Calculated properties

The band of the umbrella of CH3 bonded to Si (3 modes per cell) at the reacting site after the step Hf-O-H* + SiMe3(NMe2) → Hf-O-SiMe3* + HNMe2 (earlier: HfCl4 binds at O-H and loses Cl as HCl, then H2O replaces the grafted group's Cl with OH, releasing HCl (three times)) on hydroxylated α-cristobalite SiO₂(101) (single silanols, 4.9 OH/nm²) (slab model with a cell area of 1.6 nm²) was studied in r²SCAN+rVV10 (remark: such values missed their lab check in r2SCAN+rVV10; the product may have lower forms), where its harmonic vibrational frequency (intensity-weighted average) equals 1264 1/cm and its harmonic frequency with H replaced by D equals 1006 1/cm.